## BiPmO2Br2 [P4mm]
HSE results
remark: 4f levels left out
theoretical least direct gap: 3.55 eV

## C14H15BrN2O4 [P21]
HSE results
theoretical least direct gap: 5.13 eV
theoretical band gap with spin-orbit coupling: 4.99 eV

## C4H6N2O3 [P212121]
HSE results
theoretical least direct gap: 4.96 eV
theoretical band gap with spin-orbit coupling: 4.93 eV

## hexagonal perovskite RbMgH3 [P63/mmc]
HSE results
theoretical least direct gap: 3.97 eV
theoretical band gap with spin-orbit coupling: 3.64 eV

## CuFeCr2O7 [P1]
HSE results
theoretical least direct gap: 1.99 eV

## C18H32MnN2O8P2 [P-1]
HSE results
theoretical least direct gap: 2.43 eV

## Fe7As6O24 [P-1]
HSE results
theoretical least direct gap: 1.58 eV

## AcCs3Sb2O8 [P-3m1]
r²SCAN results
theoretical least direct gap: 3.51 eV
theoretical band gap with spin-orbit coupling: 3.47 eV

## CaTlNaO3 [P2_1/m]
HSE results
theoretical least direct gap: 2.36 eV
theoretical band gap with spin-orbit coupling: 2.22 eV
theoretical least direct gap with spin-orbit coupling: 2.36 eV

## OsTl2F6 [P-3m1]
HSE results
theoretical least direct gap: 2.22 eV

## NH4V3O8 [P21/m]
HSE results
theoretical least direct gap: 3.61 eV
theoretical band gap with spin-orbit coupling: 3.45 eV

## Ba2Ti6O11N2 [Cm]
HSE results
theoretical least direct gap: 3.55 eV
theoretical band gap with spin-orbit coupling: 3.51 eV

## Bi4MgO9 [P2/c]
HSE results
theoretical least direct gap: 2.56 eV
theoretical band gap with spin-orbit coupling: 2.39 eV
theoretical least direct gap with spin-orbit coupling: 2.57 eV

## bismuth oxyfluoride [R-3m]
HSE results
theoretical least direct gap: 4.43 eV
theoretical band gap with spin-orbit coupling: 3.94 eV
theoretical least direct gap with spin-orbit coupling: 4.09 eV
observed: BiOF (matlockite (PbFCl) type, P4/nmm): band gap 3.6 eV

## TlIBr2 [R-3m]
HSE results
theoretical least direct gap: 2.64 eV
theoretical band gap with spin-orbit coupling: 2.09 eV
theoretical least direct gap with spin-orbit coupling: 2.58 eV

## TcSr3H7 [P6_3/mmc]
HSE results
theoretical least direct gap: 2.07 eV
theoretical band gap with spin-orbit coupling: 1.93 eV